* Be3HgS3Se (P3m1): BLYP+U (remark: doubtful) mean electronic relative permittivity 6.441, long-wavelength refractive index (mean over directions) 2.538
* Sc₃YO₈ (Cm, no. 8), (010) plane strained biaxially by -1.6%: r²SCAN+D3(BJ)-ATM mean electronic relative permittivity 4.341, long-wavelength refractive index (mean over directions) 2.083
* PtNaRbC₂ (P3m1, no. 156): r2SCAN meta-GGA (remark: doubtful) mean electronic relative permittivity 8.582, long-wavelength refractive index (mean over directions) 2.929
* ZrBaAsPO₈ (Cm, no. 8), (001) plane strained biaxially by -2.4%: EV93 mean electronic relative permittivity 3.102, long-wavelength refractive index (mean over directions) 1.761
* PbTl₂HgBr₄ (C2/m, no. 12): SOGGA (remark: doubtful) mean electronic relative permittivity 5.856, long-wavelength refractive index (mean over directions) 2.420
* Cs₂GeS₃ (C2/m, no. 12): DFT (PBEsol) mean electronic relative permittivity 3.811, long-wavelength refractive index (mean over directions) 1.952
* InScY₂N₄ (Pmmm, no. 47): DFT (PBEsol) (remark: doubtful) mean electronic relative permittivity 11.25, long-wavelength refractive index (mean over directions) 3.354
* NbSrF₇ (P2₁/m, no. 11): DFT (PBEsol) mean electronic relative permittivity 2.605, long-wavelength refractive index (mean over directions) 1.614
* InNa₅O₄ (C2/m, no. 12): r2SCAN meta-GGA mean electronic relative permittivity 3.190, long-wavelength refractive index (mean over directions) 1.786
* GaAl2BP4 (Amm2): DFT (PBEsol) (remark: doubtful) mean electronic relative permittivity 9.944, long-wavelength refractive index (mean over directions) 3.154
* BeZnTe2 (Pmn21), -1.2% uniaxial strain along [001]: r²SCAN+D3(BJ)-ATM mean electronic relative permittivity 7.369, long-wavelength refractive index (mean over directions) 2.715
* GeSe₂O₆ (P2₁/c, no. 14): SG4 mean electronic relative permittivity 3.516, long-wavelength refractive index (mean over directions) 1.875
* PbS (P21/m), at 6 GPa: HLE16 mean electronic relative permittivity 8.599, long-wavelength refractive index (mean over directions) 2.933 [measured: PbS (Fm-3m) at ambient pressure: refractive index = 4.3 (at 632 nm, 298 K); PbS (NaCl type, Fm-3m) at ambient pressure: electronic permittivity = 18.5]
* Rb2CaMgAs2 (P-4m2), on the lattice of Rb2CaMgSb2: r2SCAN meta-GGA (remark: doubtful) mean electronic relative permittivity 5.920, long-wavelength refractive index (mean over directions) 2.433
* Ruddlesden–Popper PbCs₂Cl₂I₂: r2SCAN meta-GGA (remark: doubtful: two programs disagree under PBEsol) mean electronic relative permittivity 3.390, long-wavelength refractive index (mean over directions) 1.841
* IrRbCs₂H₆ (Fm-3m, no. 225): DFT (PBEsol) mean electronic relative permittivity 3.767, long-wavelength refractive index (mean over directions) 1.941, birefringence (extraordinary less ordinary index) 0.000
* ScSb3Ga4O12 (P2): DFT (PBEsol) mean electronic relative permittivity 5.084, long-wavelength refractive index (mean over directions) 2.255
* Ag₂ScYSr₂Se₆ (Cm, no. 8): r2SCAN meta-GGA (remark: doubtful) mean electronic relative permittivity 7.173, long-wavelength refractive index (mean over directions) 2.678
* RbScO₂ (P6₃/mmc, no. 194): PBEsol+U (remark: doubtful) mean electronic relative permittivity 4.100, long-wavelength refractive index (mean over directions) 2.025
* GeMg₄SeTe₄ (I4/mmm, no. 139), P = 4 GPa: r2SCAN meta-GGA (remark: doubtful) mean electronic relative permittivity 12.01, long-wavelength refractive index (mean over directions) 3.465
* TiLiNaF₆ (P312, no. 149): r2SCAN meta-GGA mean electronic relative permittivity 2.298, long-wavelength refractive index (mean over directions) 1.516, birefringence (extraordinary less ordinary index) 0.015
* BeCd4Se5 (I-4), at 2 GPa: DFT (PBEsol) (remark: doubtful) mean electronic relative permittivity 7.462, long-wavelength refractive index (mean over directions) 2.732
* ZnBeS₂ (Cm, no. 8): DFT (PBEsol) mean electronic relative permittivity 5.769, long-wavelength refractive index (mean over directions) 2.402
* Be₄CsP₃ (P4/mmm, no. 123): DFT (PBEsol) (remark: doubtful) mean electronic relative permittivity 8.694, long-wavelength refractive index (mean over directions) 2.949
* LaSe2 (Immm): DFT (PBEsol) (remark: doubtful) mean electronic relative permittivity 7.863, long-wavelength refractive index (mean over directions) 2.804
* GaAgMg₂Se₄ (I-42m, no. 121), strained +3.38% in shear between [100] and [001]: DFT (PBEsol) (remark: doubtful) mean electronic relative permittivity 6.548, long-wavelength refractive index (mean over directions) 2.559
* CdSiGeO₅ (C2/c, no. 15): r²SCAN+D3(BJ) mean electronic relative permittivity 3.652, long-wavelength refractive index (mean over directions) 1.911
* CuSrTeF (P4/nmm, no. 129), -1.2% uniaxial strain parallel to [100]: DFT (PBEsol) mean electronic relative permittivity 6.917, long-wavelength refractive index (mean over directions) 2.630
* GaCaSrSbO₆ (I-4, no. 82): DFT (PBEsol) mean electronic relative permittivity 4.434, long-wavelength refractive index (mean over directions) 2.106, birefringence (extraordinary less ordinary index) 0.016
* GaLiI₄ (I-4, no. 82): DFT (PBEsol) (remark: doubtful: it relaxed to a cell whose proportions differ from the given one's by over 8%) mean electronic relative permittivity 3.991, long-wavelength refractive index (mean over directions) 1.998, birefringence (extraordinary less ordinary index) 0.058
* Mg2SiGeP3Bi (P1): DFT (PBEsol) (remark: doubtful) mean electronic relative permittivity 12.36, long-wavelength refractive index (mean over directions) 3.516
* Mg₄Se₃Te (Cm, no. 8): PBEsol+D3(BJ)-ATM mean electronic relative permittivity 5.027, long-wavelength refractive index (mean over directions) 2.242